DFT results

Within LDA, HfTiN2 (P4/mmm) is found to have a bulk modulus of 303 GPa.
Within PET-OMat-S (machine-learned potential), monoclinic Ge2SnSi3N8 (Cm) is found to have a bulk modulus of 224 GPa.
monoclinic AgSbS3 (C2/m) was studied in PET-MAD-S 1.6 (machine-learned potential), where its bulk modulus equals 15 GPa.
AlIn3As4 (P-43m) was studied in PET-MAD-S 1.6 (machine-learned potential), where its bulk modulus equals 58 GPa.
monoclinic Co3NiSi2 (Pm) was studied in MACE-MPA-0 (machine-learned potential), where its bulk modulus equals 225 GPa.
tetragonal Ga4AlAs5 (I-4) was studied in PET-OMat-S+D3(BJ) (machine-learned potential), where its bulk modulus equals 68 GPa.
Al2ZrO5 (Cmcm) was studied in r2SCAN, where its bulk modulus equals 171 GPa.
In2Ga4P3As3 (Cm) was studied in PBE, where its bulk modulus equals 63 GPa.
orthorhombic HfZrSi2 (Pmc21) was studied in PET-OMat-S (machine-learned potential), where its bulk modulus equals 144 GPa.
Within PET-OMAD-S+D3(BJ) (machine-learned potential), CdZnCl2Br2 (Cm) is found to have a bulk modulus of 27 GPa.
Within SevenNet-0 (machine-learned potential), In5As4Sb (R3m) is found to have a bulk modulus of 39 GPa.
Within PET-MAD-S 1.6 (machine-learned potential), HfZrCu (I4mm) is found to have a bulk modulus of 103 GPa.
orthorhombic Ta2TiGe2Si4 (C222) was studied in SevenNet-l3i5 (machine-learned potential), where its bulk modulus equals 146 GPa.
cubic PdAu7 (Fm-3m) was studied in EAM (force field), where its bulk modulus equals 171 GPa.
tetragonal Sr2SnTiO6 (P4/mmm) was studied in MACE-MPA-0 (machine-learned potential), where its bulk modulus equals 155 GPa.
Within PBEsol, monoclinic TaNbP4 (Cm) is found to have a bulk modulus of 172 GPa.
rhombohedral Al3InSbAs3 (R3m) was studied in MACE-MPA-0 (machine-learned potential), where its bulk modulus equals 62 GPa.
Within LDA, monoclinic GaAl3Sb4 (Pm) is found to have a bulk modulus of 56 GPa.
trigonal Mg3SiGe2N3P3 (P31m) was studied in PBEsol, where its bulk modulus equals 84 GPa.
Within PBEsol, In5P3Sb2 (Imm2) is found to have a bulk modulus of 55 GPa.
Within PBE, orthorhombic AlGa3Sb2As2 (Fmm2) is found to have a bulk modulus of 50 GPa.
tetragonal Zr2TaC2N (I4/mmm) was studied in PET-MAD-S 1.6 (machine-learned potential), where its bulk modulus equals 220 GPa.
hexagonal HfNb2Mo3N6 (P-62m) was studied in PBEsol, where its bulk modulus equals 343 GPa.
monoclinic AlGaAs2 (Cm) was studied in PET-MAD-S 1.6 (machine-learned potential), where its bulk modulus equals 67 GPa.
Within LDA, ZnTe (F-43m) is found to have a bulk modulus of 56 GPa. Experimentally, ZnTe (F-43m) has a bulk modulus of 51 GPa (cubic ZnS type, mean cation polyhedral modulus, equals crystal's by symmetry).
trigonal Co3ZnSi5 (P3m1) was studied in SevenNet-0 (machine-learned potential), where its bulk modulus equals 150 GPa.
orthorhombic ZrNbN2 (Pmma) was studied in PET-OMat-S (machine-learned potential), where its bulk modulus equals 265 GPa.
trigonal BaNb2O6 (barium metaniobate) (P-31m) was studied in r2SCAN, where its bulk modulus equals 94 GPa.
rhombohedral TiW4 (R-3m) was studied in EAM (force field), where its bulk modulus equals 239 GPa.
monoclinic YSc4N5 (C2/m) was studied in PET-OMat-S+D3(BJ) (machine-learned potential), where its bulk modulus equals 192 GPa.
cubic In4SbAs3 (P-43m) was studied in PBEsol, where its bulk modulus equals 51 GPa.
Within r2SCAN, tetragonal Cd2SiGeAs4 (I-4) is found to have a bulk modulus of 65 GPa.